At the r²SCAN+rVV10 level, Bi₄InS₇ (Cm) shows an electron occupation of the 6s subshell per bismuth atom of 2.0, a normalized first moment of the occupied Bi 6s projected density of states about EF of -11.64 eV, an electron occupation of the 6p subshell per bismuth atom of 2.2, an electron occupation of the 5s subshell per indium atom of 1.0, a normalized first moment of the occupied In 5s projected density of states about EF of -7.23 eV and an electron occupation of the 5p subshell per indium atom of 1.5.

According to r2SCAN, SrAu₆Ga (R-3m) has an avg. Bader vol. (Sr) of 19.5 Å3, an avg. Bader vol. (Au) of 23.8 Å3 and an avg. Bader vol. (Ga) of 13.1 Å3.